Calculated properties

r2SCAN+U gives silver nickel aluminum fluoride (AgNiAlF₆) [P-31c, trigonal] an average QTAIM charge of Ag of 0.85 e, an average QTAIM charge of Ni of 1.49 e, an average QTAIM charge of Al of 2.63 e and an average QTAIM charge of F of -0.83 e.
r²SCAN gives CaPtF6 [P-31c] an average QTAIM charge of Ca of 1.72 e, an average QTAIM charge of Pt of 2.07 e and an average QTAIM charge of F of -0.63 e.
r²SCAN gives ordered LaGa₂.₅Al₁.₅ [Ibam, orthorhombic] an average QTAIM charge of La of 1.45 e, an average QTAIM charge of Ga of -1.20 e and an average QTAIM charge of Al of 1.04 e.
r²SCAN predicts that strontium zinc germanide (Sr₂Zn₅Ge₃) [P4mm, tetragonal] has an average QTAIM charge of Sr of 1.38 e, an average QTAIM charge of Zn of -0.02 e and an average QTAIM charge of Ge of -0.88 e.
r²SCAN predicts that palladium copper boride (Pd₅Cu₅B₂) [F-43m, cubic] has an average QTAIM charge of Pd of -0.21 e, an average QTAIM charge of Cu of 0.14 e and an average QTAIM charge of B of 0.17 e.
r2SCAN+rVV10 gives rubidium yttrium zinc chloride (RbYZnCl₆) [P-31c, trigonal] an average QTAIM charge of Rb of 0.89 e, an average QTAIM charge of Y of 2.19 e, an average QTAIM charge of Zn of 1.24 e and an average QTAIM charge of Cl of -0.72 e.
r²SCAN predicts that francium bismuth oxide (FrBiO₃) [R-3, rhombohedral] has an average QTAIM charge of Fr of 0.89 e, an average QTAIM charge of Bi of 2.53 e and an average QTAIM charge of O of -1.14 e.
r2SCAN+rVV10 gives C₁₂H₁₅ClN₄O₇ [P-1, triclinic] an average QTAIM charge of C of 0.62 e, an average QTAIM charge of H of 0.44 e, an average QTAIM charge of O of -1.23 e, an average QTAIM charge of N of -1.32 e and an average QTAIM charge of Cl of -0.21 e.
r²SCAN predicts that intermetallic LaY₄Al₅ [P4/mmm, tetragonal] has an average QTAIM charge of La of 1.05 e, an average QTAIM charge of Y of 1.35 e and an average QTAIM charge of Al of -1.29 e.
r²SCAN gives intermetallic CaRhZn₁₁ [C2/m, monoclinic] an average QTAIM charge of Ca of 1.38 e, an average QTAIM charge of Rh of -0.91 e and an average QTAIM charge of Zn of -0.04 e.
r²SCAN gives Cu₄La₄O₄SeS₃ [P4mm, tetragonal] an average QTAIM charge of La of 2.04 e, an average QTAIM charge of Cu of 0.41 e, an average QTAIM charge of O of -1.34 e, an average QTAIM charge of Se of -1.08 e and an average QTAIM charge of S of -1.13 e.
r2SCAN+rVV10 gives potassium sodium yttrium chloride (KNaYCl₅) [C2/c, monoclinic] an average QTAIM charge of K of 0.89 e, an average QTAIM charge of Na of 0.88 e, an average QTAIM charge of Y of 2.19 e and an average QTAIM charge of Cl of -0.79 e.
r2SCAN+rVV10 predicts that C₉H₁₉B₁₀N [P-1, triclinic] has an average QTAIM charge of C of -0.28 e, an average QTAIM charge of H of -0.25 e, an average QTAIM charge of B of 0.84 e and an average QTAIM charge of N of -1.10 e.
r²SCAN predicts that intermetallic Zr₄Co₃Ru [Pmmm, orthorhombic] has an average QTAIM charge of Zr of 1.40 e, an average QTAIM charge of Co of -1.27 e and an average QTAIM charge of Ru of -1.78 e.
r²SCAN predicts that niobium tin antimonide (Nb₆SnSb) [Amm2, orthorhombic] has an average QTAIM charge of Nb of 0.33 e, an average QTAIM charge of Sn of -0.90 e and an average QTAIM charge of Sb of -1.07 e.
r2SCAN+rVV10 gives Cs4HTeBr [I4mm] an average QTAIM charge of Cs of 0.76 e, an average QTAIM charge of H of -0.74 e, an average QTAIM charge of Te of -1.46 e and an average QTAIM charge of Br of -0.86 e.